Simulation summary

crystal; symmetry; system; theory; remark; result
La₄Ti₃O₁₂; R-3; -; DFT (r2SCAN); -; "rms displacement along one axis at 298 K (La) 0.078 Å; rms displacement along one axis at 298 K (Ti) 0.062 Å; rms displacement along one axis at 298 K (O) 0.090 Å"
potassium lanthanum sulfide; R-3m; electrons as charge carriers; r2SCAN + spin-orbit coupling; -; "Seebeck coefficient at 900 K (doping 1e+18 per cm³) -701 μV/K; Seebeck coefficient at 900 K (doping 1e+19 per cm³) -503 μV/K; Seebeck coefficient at 900 K (doping 1e+20 per cm³) -307 μV/K; Seebeck coefficient at 900 K (doping 1e+21 per cm³) -130 μV/K"
Ti3SnC2 MAX phase; P63/mmc; -; DFT (r2SCAN); -; "resistivity rise at 300 K 0.45 % per K; resistivity at 77 K 1.3 μΩ cm; resistivity of 8nm wire along best of three axes at 300 K 29 μΩ cm; current weighted mean free path at 300 K 12 nm; Drude lifetime at 300 K 20 fs; electronic thermal conductivity by Wiedemann Franz at 300 K 47 W/(m K)"
ordered Ba₀.₅Ca₀.₅Al₂O₄; Imm2; -; DFT (r2SCAN); -; "highest mode slope 4.9 cm-1/GPa; highest mode Gruneisen parameter 0.51; least Gruneisen parameter of modes from 50 cm-1 -0.05; bulk modulus 95 GPa"
niobium digermanide; P6₄22; -; DFT (r2SCAN); -; "mean on site force constant (Nb) 199 N/m; mean on site force constant (Ge) 139 N/m"
BaCu2SiTe4; I222; holes; r2SCAN + spin-orbit coupling; The undoped crystal's own electrons and holes change the coefficient by 10 μV/K or more up to 10¹⁹ per cm³ at 300 K, up to 10¹⁹ at 600 K and up to 10²⁰ at 900 K, and the second set's often at heavier doping and lower temperature too. Those values, of which some even have their sign reversed, hang on the gap, and on giving electrons and holes the same relaxation time. r2SCAN usually makes a gap too narrow. HSE06 gives these bands a gap of 0.59 eV; "Seebeck coefficient at 900 K (doping 1e+18 per cm³) -30 μV/K; Seebeck coefficient at 900 K (doping 1e+19 per cm³) 17 μV/K; Seebeck coefficient at 900 K (doping 1e+20 per cm³) 147 μV/K; Seebeck coefficient at 900 K (doping 1e+21 per cm³) 48 μV/K"
ordered Sn₀.₅Ge₀.₅S; Pmc2₁; temp. 300 K; r2SCAN+rVV10; -; "frequency below which heat is carried (50%) 47 cm-1; frequency below which heat is carried (90%) 119 cm-1"
LiScS2; R-3m; electrons; HSE06 + spin-orbit coupling; -; "Seebeck coefficient at 600 K (doping 1e+18 per cm³) -632 μV/K; Seebeck coefficient at 600 K (doping 1e+19 per cm³) -434 μV/K; Seebeck coefficient at 600 K (doping 1e+20 per cm³) -241 μV/K; Seebeck coefficient at 600 K (doping 1e+21 per cm³) -87 μV/K"
BiVSbO₆; C2/c; -; r2SCAN+U and HSE06; -; "strongest infrared line 391 cm-1; strongest infrared line's intensity 1619 km/mol; total infrared intensity 12093 km/mol; highest polar longitudinal frequency 747 cm-1"
Y₃IrPt₂Sn₃; P-62m; -; DFT (r2SCAN); -; phonon energy below which half of the resistivity at 77 K lies 13 meV
InSe3; P1; holes; r2SCAN + spin-orbit coupling; The undoped crystal's own electrons and holes change the coefficient by 10 μV/K or more up to 10¹⁹ per cm³ at 900 K, and the second set's often at heavier doping and lower temperature too. Those values, of which some even have their sign reversed, hang on the gap, and on giving electrons and holes the same relaxation time. r2SCAN usually makes a gap too narrow. HSE06 gives these bands a gap of 1.40 eV; "Seebeck coefficient at 600 K (doping 1e+18 per cm³) 697 μV/K; Seebeck coefficient at 600 K (doping 1e+19 per cm³) 503 μV/K; Seebeck coefficient at 600 K (doping 1e+20 per cm³) 306 μV/K; Seebeck coefficient at 600 K (doping 1e+21 per cm³) 122 μV/K"
molybdenum trioxide; Pna2₁; temp. 300 K; DFT (r2SCAN); -; "lattice thermal conductivity within one 100 nm grain (a) 3.6 W/(m K); lattice thermal conductivity within one 100 nm grain (b) 3.1 W/(m K); lattice thermal conductivity within one 100 nm grain (c) 6.3 W/(m K)"
ScGaMoO6; P42nm; -; DFT (r2SCAN); -; static dielectric constant 41.8
MgVO(AsO4); P212121; -; DFT (r2SCAN); without LO-TO splitting; highest zone-center phonon 907 cm⁻¹
Sr₄SnS₅; I4; p-type carriers; r2SCAN + spin-orbit coupling; -; "Seebeck coefficient at 900 K (doping 1e+18 per cm³) 691 μV/K; Seebeck coefficient at 900 K (doping 1e+19 per cm³) 493 μV/K; Seebeck coefficient at 900 K (doping 1e+20 per cm³) 293 μV/K; Seebeck coefficient at 900 K (doping 1e+21 per cm³) 78 μV/K"
AgPdF₆; P-1; temp. 300 K; DFT (r2SCAN); -; "frequency below which heat is carried (50%) 41 cm-1; frequency below which heat is carried (90%) 106 cm-1"